First-principles data

formula; symmetry; system; method; mean radial shift ⟨Δr⟩ of the defect's first neighbours (negative if inward) [Å]; largest host-atom relaxation distance [Å]
Ga5P2As3; Cm; neutral As vacancy (site 1 of 2), 30-atom cell; DFT-r2SCAN; -0.181; 0.566